Calculated properties

compound  space group  case  theory  remark  result
CeAgCd$_{2}$  Fm$\bar{3}$m  neutral Ce vacancy ($\mathrm{V_{Ce}}$), 32-atom cell  DFT-PBEsol  -  mean outward displacement of first-shell atoms from the defect site -0.409 Å; maximum displacement of a host atom from its unrelaxed position 0.409 Å
tetragonal RbK2OsO4  I-4m2, no. 119  (100) slab, t_film = 12.7 Å  DFT-PBEsol  -  WF 3.30 eV
Bi$_{3}$SbSe$_{2}$Te$_{4}$  Pm  -  r²SCAN0  -  theoretical E$_{gap}$ 1.24 eV
VWMoGe$_{6}$  Fmm2  (1 0 0) surface plane, 7.0 Å film  PET-OMat-S (machine-learned potential)  -  surface energy per unit area 1.40 J/m2
TiFeCoGa  F$\bar{4}$3m  (1 1 0) surface plane, 6.1 Å film  DFT-r2SCAN  doubtful  avg. NN distance r$_{NN}$ 2.447 Å; separation of the film's two opposite outermost atomic planes 4.378 Å; separation of the closest pair of atoms 2.434 Å
Fe$_{6}$Co$_{3}$Pt$_{4}$Ni$_{3}$  Cmmm  Al-for-Fe substitution ($\mathrm{Al_{Fe}}$) (next to 2 Co, 4 Fe, 2 Ni and 4 Pt), 1 in 12  DFT-r2SCAN  -  substitutional energy -1.22 eV
RuCoNi2  R-3m  (11-20) surface, 3.8 Å film  DFT-PBEsol  -  total magnetic moment per atom 0.86 Bohr magnetons per atom
L12 PdCu$_{3}$  -  -  SOGGA  -  D(E) averaged from about 0.4 eV below to about 0.4 eV above E$_{F}$ 0.406 states/eV per atom
MoSi2-type Ti$_{2}$Pd  I4/mmm  Y-for-Pd substitution ($\mathrm{Y_{Pd}}$), 1 in 9  r²SCAN+SOC  -  D(E) averaged from about 0.4 eV below to about 0.4 eV above E$_{F}$ 0.886 states/eV per atom
Y2IrIn  P4/mmm  Cd substituting for In, 1 in 8  DFT-r2SCAN  -  substitutional energy 0.38 eV
rhombohedral Li2AgInCl6  R3, no. 146  neutral missing Li atom (V_{Li}) (site 1 of 2), periodic cell with 30 atoms  DFT-HSE06  -  theoretical width of the largest electronic gap close to E$_{F}$ 3.117 eV; theoretical HOMO-LUMO energy gap ΔE$_{HL}$ 0.163 eV; total spin magnetic moment of the cell 1 μ_B; largest single-site spin moment (m$_{max}$) 0.352 μ_B
Mg$_{2}$PbSnSe$_{4}$  Pmm2  neutral Se vacancy ($\mathrm{V_{Se}}$) (site 2 of 4), 32-atom cell, from the pure elements  DFT-r2SCAN  -  ΔE$_{f}$ 2.63 eV